First-principles data

compound  space group  case  functional  remark  result
TiSi  Pnma  Si randomly substituted for Ti, 3.1 per 100 lattice sites, or 6% of the Ti sites, atoms at rest, averaged over directions  PBEsol + Kubo-Greenwood  not checked against measurements; may be somewhat high, as the method gives the perfect crystal a resistivity too; the host has few or slow carriers, so it may be off severalfold  electrical resistivity in the T → 0 limit 137 μΩ-cm; residual resistivity per unit defect concentration 44 μΩ cm per % of sites
HfSi2  Cmcm  chemical (antisite) disorder, long-range order parameter 0.76, where 1 is ordered and 0 random, atoms at rest, averaged over directions  LDA + Kubo-Greenwood on PBEsol geometries  not checked against measurements; the lattice partly rebuilt itself on relaxing  electrical resistivity in the T → 0 limit 169 μΩ-cm
PdSi  Pnma  chemical (antisite) disorder, long-range order parameter 0.75, where 1 is ordered and 0 random, atoms at rest, averaged over directions  r2SCAN + Kubo-Greenwood on PBEsol geometries  not checked against measurements; a cell changed shape, which a film might not allow  electrical resistivity in the T → 0 limit 149 μΩ-cm
TiSi2  Fddd  C randomly substituted for Si, 6.2 per 100 lattice sites, or 9% of the Si sites, atoms at rest, averaged over directions  PBEsol + Kubo-Greenwood  not checked against measurements  electrical resistivity in the T → 0 limit 58.9 μΩ-cm; residual resistivity per unit defect concentration 9.5 μΩ cm per % of sites